Simulation summary

Formula, Functional, Grain-boundary energy γGB [J m-2], Excess free volume [Å]
"Σ11(332) grain boundary in Mo, second form", PET-MAD (a learned potential), 2.11, 0.206
copper sigma-11 (113) grain boundary, "PET-MAD (a learned potential, grain ang: 20, relaxed ang: 12)", 0.345, 0.135
a (11-21) grain boundary in Ru, "PET-MAD (a learned potential, grain ang: 20, relaxed ang: 12)", 0.668, 0.0371
second configuration of the Rh Σ5(310) GB, PET-MAD (a learned potential), 1.49, 0.264